DFT results

- reduced-density amorphous InGaZnO4 (ρ = 5.24 g cm⁻³), O atom (bonded to 1 Ga and 3 Zn at 1.83 to 2.15 Å), quenched structure 4, no defects: r2SCAN with semicore states (remark: such values missed their lab check; a learned potential made the glass) electric quadrupole coupling constant C_Q of the O-17 nucleus 3.30 MHz